First-principles data

Compound  Case  Theory  Remark  Result
loss of one H atom from adsorbed CH3CH2CH2CH2 to the Rh(211) surface, leaving CH3CH2CH2CH* and H*  -  harmonic transition-state theory on rev-vdW-DF2  this method missed its lab check on barriers  log10(k_f/s⁻¹) at 200 °C 10.6; log10(k_f/s⁻¹) at 300 °C 11.1; log10(k_f/s⁻¹) at 400 °C 11.4; log10 of the reverse rate constant in s⁻¹ at 300 °C, per site at unit coverages 8.4
gas-phase dissociative ionization e⁻ + ScCl2(SMe) → ScCl2⁺ + SMe + 2 e⁻  -  B2GP-PLYP-D3(BJ)//ωB97X-D3(BJ)  not checked against measurements  reaction threshold energy from thermochemistry at 0 K 10.89 eV
C2H2* → 2 CH* on Al/Ir-terminated IrAl(110)  -  rev-vdW-DF2  this method missed its lab check  E_a from the adsorbed reactant 1.97 eV; transition-state energy relative to the gas-phase reactant -0.78 eV
bare, unpassivated (110) RuAl  C atom (bonded to H, 2 C and Ru; one of 3 alike) of intact adsorbed (2,4-dimethylpentadienyl)(ethylcyclopentadienyl)ruthenium, coverage 1.00 × 10¹⁴ cm⁻²  r2SCAN ΔSCF on r2SCAN+rVV10 geometries  its lab check passed, but had no case like this; partly dissociated, with a bond stretched by over 18%  C 1s BE (vs. E_F, one-point calibration to experiment) 284.06 eV
β-Si3N4 (0001) with surface densities of 6.0 nm⁻² for OH and 6.0 nm⁻² for NH  surface O atom (bonded to Si, and to Hf of the adsorbate; accepting an H bond from N; level with the adsorbate-free surface's top heavy atom) beside the adsorbed product of the step O-H* + Hf(NMe2)4 → O-Hf(NMe2)3* + HNMe2, coverage 0.67 × 10¹⁴ cm⁻²  PBEsol ΔSCF on r2SCAN+rVV10 geometries  its lab check passed, but had no case like this; the surface is metastable, as it has a lower form; the product may have lower forms  oxygen 1s ionisation energy referred to the adsorbate-free surface's vacuum level after calibration against a single measured line 536.38 eV
antipolar orthorhombic (Pbca) ZrO2 with Al on 6.25% of the cation sites and compensating vacancies on 1.56% of the O sites  clamped to the polar phase's (001) plane at +3% biaxial strain, in its own lowest orientation, one quasi-random Zr30Al2O63 cell  HSE06 on r2SCAN+rVV10 geometries  not checked against measurements  calculated band gap (counting any defect levels) 5.12 eV
HCOOH adsorbed on bare Ru(0001)  coverage 0.99 per nm², intact  r2SCAN+rVV10  at best metastable, as a reacted form is lower in r2SCAN+rVV10  surface deformation energy 0.05 eV; molecular deformation energy on adsorption 0.12 eV; interaction energy of the deformed adsorbate and surface -1.18 eV; nonlocal dispersion contribution to the adsorption energy -0.26 eV; ΔZPE of adsorption 0.01 eV; maximum adsorbate vibrational wavenumber (harmonic approximation) 3091 cm-1
single W adatom on suspended graphene containing a triple vacancy  -  RPBE on r2SCAN+rVV10 geometries  the same calculation in r2SCAN+rVV10 missed its lab check; may not be converged  ΔE_TS for atom permeation, referenced to the gas-phase atom -8.22 eV; transition-state energy for passing through the sheet, relative to an adatom on the pristine sheet -8.16 eV
a-In–Ga–Zn–O with cation ratio In:Ga:Zn = 1:4:1  Ga atom (neighbours O at 1.85, 1.87, 1.88 and 1.95 Å; nearest metal Ga at 2.93 Å; 5.34 Å from the defect) at an O vacancy (charge +1; the missing O was bonded to 3 Ga; nearest metals Ga at 1.8 Å, Ga at 2.4 Å, Ga at 2.8 Å, Ga at 2.9 Å and Ga at 3.1 Å)  LAK on r2SCAN geometries  not checked against measurements; a learned potential made the glass; the isotropic part lacks core polarization; this form is never the stable one in HSE06  ⁶⁹Ga isotropic hyperfine coupling constant 52.4 MHz; principal ⁶⁹Ga hyperfine coupling constant of smallest magnitude 50.5 MHz; intermediate-magnitude principal value of the ⁶⁹Ga hyperfine tensor 50.7 MHz; principal value of A(⁶⁹Ga) with the largest magnitude 56.0 MHz
Al2O3 on In-terminated InAs(001)  O atom (bonded to 3 Al at 1.76 to 2.08 Å; 5.2 Å into the amorphous Al2O3 from the interface) in a stack  HSE06 ΔSCF  atoms' shifts narrowly missed their lab check; one small model of the interface  O 1s binding energy shift relative to the average inside the amorphous Al2O3 -0.83 eV
gaseous B2H6  name: diborane  r2SCAN-D4//ωB97X-D3(BJ)  this method's mean absolute error is over its lab check's limit  vertical ionisation energy (VIE) 11.50 eV
initially unpassivated iridium (100) surface with hydrogen adsorbed to an areal density of 10.2 atoms/nm²  reaction 1/2 H2(g) → H(surface), surface unit cell of 1.18 nm²  rev-vdW-DF2//r2SCAN+rVV10  r2SCAN+rVV10 missed its lab check  integral reaction energy at this coverage, averaged from zero coverage -0.66 eV; average ΔE of reaction over the coverage range from 6.8 per nm² to the present coverage -0.70 eV
gaseous W(iPr)Cl5  name: pentachloro(isopropyl)tungsten  ωB97M-V//ωB97X-D3(BJ)  not checked against measurements  vertical ionisation energy (VIE) 9.72 eV; adiabatic ionization energy (AIE) including structural rearrangement of the cation 6.95 eV; vertical electron affinity (VEA) 3.57 eV
bare Cu(111)  reaction [C6H6N]* + HfCp2Cl2 → Cl* + [C6H6N]Hf(C5H5)2Cl (HfCp2Cl2 = dichlorobis(cyclopentadienyl)hafnium) at a full inhibitor layer of aniline (bound by aniline → C6H6N* + ½ H2; 5.4 per nm²), less one molecule per cell,, 1.48 nm² cell  r2SCAN+rVV10  a surface atom is drawn up, over an unknown barrier; an inhibitor lifts off the surface, over an unknown barrier; an unconfirmed saddle  reacting Hf···N separation at the transition state 2.24 Å; reacting Hf···Cl separation at the transition state 3.34 Å; reacting Cl···Cu separation at the transition state 2.19 Å; reacting N···Cu separation at the transition state 2.08 Å
the reaction 3 Ir(C2H4)2Cp(g) + 1/2 Si2Cl6(g) + 3 H2(g) → Ir3Si(s) + 3 CpH(g) + 6 C2H4(g) + 3 HCl(g)  -  CCSD(T) with measured sublimation enthalpies and rev-vdW-DF2's formation energy of the solid  -  ΔH_rxn(298 K) 1.40 eV
a 2-atom Rh cluster on θ-TaN(0001), with a full layer of NH in the places of the next N  lowest form found, unreacted with the surface  RPBE  the same calculation in r2SCAN+rVV10 missed its lab check; rests on an intact structure that is metastable against reacting with the surface; an idealized termination  energy gain per atom on clustering of isolated adatoms (positive if clustering is favourable) 0.74 eV; detachment energy of one atom to an isolated adatom 1.48 eV; energy per atom above the bulk-metal reference 3.32 eV; mean adsorption energy per atom relative to free atoms (positive = exothermic) 1.66 eV